Simulation summary

At the DFT (r2SCAN) level, largely disordered RuZr on amorphous HfO2 with 4.5 O/nm² between them (remark: a learned potential made the glass) shows a work function of the parted electrode of 4.000 eV. According to a dielectric-dependent hybrid + spin-orbit coupling, a La0.5Bi0.5Al0.5Lu0.5O3/BaTiO3 heterostructure, strained to BaTiO3 (001) (remark: this method failed a lab check: barrier for electrons) has an electron barrier from the first layer into the second of -1.187 eV. According to DFT (r2SCAN), a film of RuSb on AlGaAs2(001) has an interface energy of 0.87 J/m². According to r2SCAN with HSE06 band edges, a film of ZrGe on GaAs(110) (remark: this method failed its lab check) has an electron barrier of 0.65 eV and a hole barrier of 0.58 eV. According to r2SCAN+rVV10, orthorhombic Zn2SnO4(001) [spinel (100)] covered by cubic SrS(100) has a work of separation of 1.27 J/m², a shortest distance across of 2.26 Å and an interface dipole of -0.20 eV. According to r2SCAN+rVV10, orthorhombic LaYO3(100) covered by L12-ordered CuAu3(100) has a shortest distance across of 1.99 Å and an interface dipole of 1.68 eV. At the dielectric-dependent PBE0 level, amorphous Ga0.9Ti0.1O1.55 on top of InAlAs2 (remark: a learned potential made the glass; this method failed its lab check) shows a calculated insulator gap of 4.838 eV. According to DFT (r2SCAN), SiO2/Si(111):H_i, graded interface (areal density 0.65 × 10¹⁴ cm⁻²) (remark: another sort of site lies lower; includes band bending; an idealized interface; this method failed its lab check) has a potential step from the dopant (rise of SiO2's bands against Si's) of -0.30 eV. According to r2SCAN+rVV10, Bi(0001) on GeO2(0001) (quartz structure) (remark: this method failed a lab check: a work of adhesion's change between two substrates) has a work of separation of 0.25 J/m² and a work of adhesion (at most twice the metal's surface energy) of 0.25 J/m². According to hybrid DFT (HSE06), P in place of As at the interface of TiN(001) on In0.5Ga0.5As(001) (1.44×10¹⁴ per cm²) (remark: an idealized interface; the same calculation in r2SCAN failed its lab check on Si and Ge) has an energy relative to the main interface site (in place of As, in the interior of In0.5Ga0.5As) of 0.10 eV and an energy relative to the main interface site (in place of As, in the third atomic layer of In0.5Ga0.5As) of 0.00 eV. At the r2SCAN with HSE06 band edges level, a film of V3Si on Si(001), with Sn segregation (remark: this method failed its lab check) shows an electron barrier of 0.52 eV and a hole barrier of 0.60 eV. According to DFT (r2SCAN), a film of RhTe2 on GaN(000-1) has an interface energy of 1.74 J/m².